Crystal & Case & Theory & Remark & Log10 of the rate constant of the reaction from the adsorbed state in s⁻¹ (250 °C) \\
\hline
bare Ru(0001) & reaction HfCp(NMe2)3 → Hf(C5H5)(NMe2)2* + NMe2* (HfCp(NMe2)3 = (cyclopentadienyl)tris(dimethylamido)hafnium) at a full inhibitor layer of bis(dimethylamino)dimethylsilane (bound by SiMe2(NMe2)2 → SiC6H17N2* + ½ H2; 1.9 per nm²), 1.57 nm² cell, gas at 10 Pa & transition-state theory on optB88-vdW//r2SCAN+rVV10 & not checked against measurements; an unconfirmed saddle; the inhibitors move aside, over an unknown barrier; with estimated vibrations & -19.5 \\
a-Si$_{3}$N$_{4}$ with 4.3 NH$_{2}$/nm² and 4.3 NH/nm² & reaction [C6H5S]* + HfCl4 → Cl* + [C6H5S]HfCl3 at a full inhibitor layer of benzenethiol (bound by PhSH + NH2* → C6H5S* + NH3; 3.4 per nm²), less one molecule per cell,, 1.16 nm² cell, gas at 10 Pa & transition-state theory on HSE06-D3(BJ)//r2SCAN+rVV10 & not checked against measurements; an unconfirmed saddle; its edge-sharing tetrahedra may be unusually reactive; one patch of a glass that a learned potential made; the slab has a lower form; with estimated vibrations & -6.0 \\
bare Co(0001) slab & reaction Hf(NMe2)4 → Hf(NMe2)3* + NMe2* (Hf(NMe2)4 = tetrakis(dimethylamido)hafnium) at a full inhibitor layer of 3-hexyne (bound by hexyne → C6H9* + ½ H2; 3.4 per nm²), less one molecule per cell,, 1.47 nm² cell, gas at 10 Pa & transition-state theory on optB88-vdW//r2SCAN+rVV10 & not checked against measurements; from a constrained structure, not a true saddle; with estimated vibrations & -12.0 \\
amorphous HfO$_{2}$ with 6.7 OH/nm² & reaction O-H* + Hf(MeCp)2Me(OMe) → O-Hf(MeCp)2Me* + MeOH (Hf(MeCp)2Me(OMe) = methoxo(methyl)bis(methylcyclopentadienyl)hafnium) at a full inhibitor layer of butanethiol (bound by BuSH + OH* → C4H9S* + H2O; 3.3 per nm²), 1.19 nm² cell, gas at 10 Pa & transition-state theory on optB88-vdW//r2SCAN+rVV10 & not checked against measurements; a surface atom is drawn up, over an unknown barrier; an unconfirmed saddle; one patch of a glass that a learned potential made; with estimated vibrations & -6.8 \\